Calculated properties

| formula | space group | functional | volume [Å³/atom] |
|---|---|---|---|
| Y7Ir6 intermetallic | P4/mmm, #123 | r²SCAN | 21.6 |
| LaPt intermetallic | Cmcm, #63 | r²SCAN | 25.3 |